Simulation summary

compound	symmetry	theory	result
L12 Ga3Sc (211) surface	-	DFT-r2SCAN	work function 4.00 eV
2H-tungsten disulfide	P63/mmc	r²SCAN+rVV10, quasi-harmonic to first order	thermal expansion along c at 300 K by r2SCAN 9.5 10⁻⁶/K